Computed values

rev-vdW-DF2 gives the reaction Ir(MeCp)(cod)* → Ir(cyclo[CH2CH2CHCHCH2CHCHCH])(MeCp)* + H* on Ir(100) (cod: 1,5-cyclooctadiene) (remark: this method missed its lab check) an intrinsic activation energy of the surface step, from the adsorbed reactant of 0.63 eV and a TS energy vs. gas-phase reactant of -1.07 eV.

RPBE//rev-vdW-DF2 predicts that the surface reaction HCOOH* → HCOO* + H* over Ru(0001) in the presence of 2.5 adsorbed acac groups per nm² (1.59 nm² cell, acac: acetylacetonate) (remark: the reactant is unbound in this method, so this means little; the top lies below the separated reactants or products) has an intrinsic activation energy of the surface step, from the adsorbed reactant of -0.02 eV.